Simulation summary

[transition-state theory on HSE06-D3(BJ)//r2SCAN+rVV10] a-HfO2 (6.7 OH/nm²), MoO2Cl2 adsorbed on a full inhibitor layer of aniline (bound by aniline + OH* → C6H6N* + H2O; 4.2 per nm²), less one molecule per cell,, in-plane cell area 1.19 nm² (remark: not checked against measurements; one patch of a glass that a learned potential made; the adsorbed precursor has a lower state, perhaps behind a barrier; with estimated vibrations): Arrhenius activation energy of molecular desorption at 400 °C = 1.27 eV, log10(k_des/s⁻¹) for molecular desorption at 250 °C = 6.0, log10(k_des/s⁻¹) for molecular desorption at 400 °C = 8.8, log10(k_des/s⁻¹) for molecular desorption at 550 °C = 10.5
[transition-state theory on r2SCAN+rVV10] α-cristobalite SiO2(101) with 4.9 NH2 per nm², HfCl4 adsorbed, 1.63 nm² cell (remark: not checked against measurements; the slab has a lower form; the surface is metastable, as it has a lower form): Arrhenius activation energy of molecular desorption at 250 °C = 1.61 eV, lg(A/s⁻¹) for desorption of the undissociated molecule, T = 250 °C = 17.6, log10(k_des/s⁻¹) for molecular desorption at 150 °C = -1.6, log10(k_des/s⁻¹) for molecular desorption at 250 °C = 2.1, log10(k_des/s⁻¹) for molecular desorption at 350 °C = 4.6, log10(k_des/s⁻¹) for molecular desorption at 450 °C = 6.3
[transition-state theory on rev-vdW-DF2//r2SCAN+rVV10] amorphous Si3N4 with 4.3×10¹⁴ cm⁻² NH2 and 4.3×10¹⁴ cm⁻² NH, bis(cyclopentadienyl)dimethylhafnium adsorbed on a full inhibitor layer of butanal (bound by butanal → C4H8O*; 0.9 per nm²), in-plane cell area 1.16 nm² (remark: not checked against measurements; one patch of a glass that a learned potential made; the slab has a lower form; with estimated vibrations): Arrhenius activation energy of molecular desorption at 250 °C = 0.66 eV, log10(k_des/s⁻¹) for molecular desorption at 150 °C = 10.0, log10(k_des/s⁻¹) for molecular desorption at 250 °C = 11.5, log10(k_des/s⁻¹) for molecular desorption at 350 °C = 12.5
[transition-state theory on r2SCAN+rVV10] clean (110) surface of tungsten, tetraisopropoxohafnium adsorbed on a full inhibitor layer of aniline (bound by aniline → C6H6N* + ½ H2; 2.0 per nm²), less one molecule per cell,, in-plane cell area 1.48 nm² (remark: not checked against measurements; with estimated vibrations): Arrhenius activation energy of molecular desorption at 250 °C = 3.46 eV, lg(A/s⁻¹) for desorption of the undissociated molecule, T = 250 °C = 22.6, log10(k_des/s⁻¹) for molecular desorption at 150 °C = -18.6, log10(k_des/s⁻¹) for molecular desorption at 250 °C = -10.7, log10(k_des/s⁻¹) for molecular desorption at 350 °C = -5.4
[transition-state theory on r2SCAN+rVV10] amorphous MoO3 with 4.1 OH per nm² (a model of molybdenum's native oxide), bis(2,4-dimethylpentadienyl)ruthenium adsorbed, 1.46 nm² cell (remark: not checked against measurements; a structure isn't fully relaxed; includes a surface proton's move; its electronic state is in doubt; one patch of a glass that a learned potential made; with estimated vibrations): Arrhenius activation energy of molecular desorption at 250 °C = 1.53 eV, lg(A/s⁻¹) for desorption of the undissociated molecule, T = 250 °C = 21.7, log10(k_des/s⁻¹) for molecular desorption at 150 °C = 3.4, log10(k_des/s⁻¹) for molecular desorption at 250 °C = 6.9, log10(k_des/s⁻¹) for molecular desorption at 350 °C = 9.3, log10(k_des/s⁻¹) for molecular desorption at 450 °C = 10.9
[transition-state theory on rev-vdW-DF2//r2SCAN+rVV10] a-Al2O3 (7.2 OH/nm²), MoOF4 adsorbed on a full inhibitor layer of aniline (bound by aniline + OH* → C6H6N* + H2O; 4.5 per nm²), less one molecule per cell,, in-plane cell area 1.11 nm² (remark: not checked against measurements; one patch of a glass that a learned potential made; the adsorbed precursor has a lower state, perhaps behind a barrier; the slab has a lower form; with estimated vibrations): Arrhenius activation energy of molecular desorption at 400 °C = 0.81 eV, log10(k_des/s⁻¹) for molecular desorption at 250 °C = 10.2, log10(k_des/s⁻¹) for molecular desorption at 400 °C = 12.0, log10(k_des/s⁻¹) for molecular desorption at 550 °C = 13.1
[transition-state theory on optB88-vdW//r2SCAN+rVV10] clean (0001) surface of ruthenium, 1,2,4-triazole adsorbed, in-plane cell area 1.01 nm² (remark: not checked against measurements): Arrhenius activation energy of molecular desorption at 250 °C = 1.14 eV, log10(k_des/s⁻¹) for molecular desorption at 150 °C = 4.6, log10(k_des/s⁻¹) for molecular desorption at 250 °C = 7.2, log10(k_des/s⁻¹) for molecular desorption at 350 °C = 8.9, log10(k_des/s⁻¹) for molecular desorption at 450 °C = 10.2
[transition-state theory on r2SCAN+rVV10] clean (110) surface of molybdenum, Mo(CO)6 adsorbed on a full inhibitor layer of methanesulfonic acid (bound by MeSO3H → CH3SO3* + ½ H2; 5.9 per nm²), less one molecule per cell,, in-plane cell area 1.54 nm² (remark: not checked against measurements; the reference layer relaxed to a lower form; with estimated vibrations): Arrhenius activation energy of molecular desorption at 250 °C = 0.35 eV, lg(A/s⁻¹) for desorption of the undissociated molecule, T = 250 °C = 16.4, log10(k_des/s⁻¹) for molecular desorption at 150 °C = 12.2, log10(k_des/s⁻¹) for molecular desorption at 250 °C = 13.0
[transition-state theory on r2SCAN+rVV10] bare TiN(100), tricarbonyl(cycloheptatriene)molybdenum adsorbed on a full inhibitor layer of acetic acid (bound by AcOH → C2H3O2* + ½ H2; 5.6 per nm²), 1.78 nm² cell (remark: not checked against measurements; with estimated vibrations): Arrhenius activation energy of molecular desorption at 250 °C = 0.53 eV, lg(A/s⁻¹) for desorption of the undissociated molecule, T = 250 °C = 17.9, log10(k_des/s⁻¹) for molecular desorption at 150 °C = 11.6, log10(k_des/s⁻¹) for molecular desorption at 250 °C = 12.8
[transition-state theory on r2SCAN+rVV10] a-Ta2O5 (4.7 OH/nm²), Hf(NO3)4 adsorbed, in-plane cell area 1.27 nm² (remark: not checked against measurements; one patch of a glass that a learned potential made; the slab has a lower form): Arrhenius activation energy of molecular desorption at 250 °C = 2.37 eV, lg(A/s⁻¹) for desorption of the undissociated molecule, T = 250 °C = 20.4, log10(k_des/s⁻¹) for molecular desorption at 150 °C = -7.8, log10(k_des/s⁻¹) for molecular desorption at 250 °C = -2.4, log10(k_des/s⁻¹) for molecular desorption at 350 °C = 1.3, log10(k_des/s⁻¹) for molecular desorption at 450 °C = 3.9